When CdCeI6 (P-31m) is calculated with r2SCAN+rVV10, the E_f is -1.04 eV/atom.